Simulation summary

monoclinic Cu2AlBS4 in C2 by vdW-DF-cx -> volume per atom 16.1 Å3/atom
FeCoNi4 in C2/m by EAM (force field) -> volume per atom 11.0 Å3/atom
tetragonal VGe2 in I4/mmm by r2SCAN+D3(BJ)-ATM -> volume per atom 14.3 Å3/atom
Sn7Pb6Si in R3m by PET-MAD-S 1.6 (machine-learned potential) -> volume per atom 36.8 Å3/atom
monoclinic NiCo2CuSn4 in C2/m by HSE06 -> volume per atom 17.1 Å3/atom
HfTi2Te6 in P-31c by r2SCAN+D3(BJ) -> volume per atom 28.1 Å3/atom
orthorhombic C5H7Br2N5 in Pnma by r2SCAN+D3(BJ)+SOC -> volume per atom 11.6 Å3/atom
orthorhombic RbPrCdSe3 in Cmcm by PBEsol -> volume per atom 30.5 Å3/atom
cubic LiMnAu2 in Fm-3m by WC -> volume per atom 15.4 Å3/atom
tetragonal Lu2SbO2 in I4/mmm by SevenNet-0 (machine-learned potential) -> volume per atom 18.7 Å3/atom
trigonal Sn2TiS6 in P-31m by rev-vdW-DF2 -> volume per atom 21.9 Å3/atom
hexagonal Ni3AuSn2 in P63/mmc, +1.5% equibiaxial strain in (0001) by MACE-MPA-0 (machine-learned potential) -> volume per atom 17.3 Å3/atom